CdSiN₂ in Pna2₁, orthorhombic was studied in PBEsol, where its energy of formation equals -0.67 eV per atom.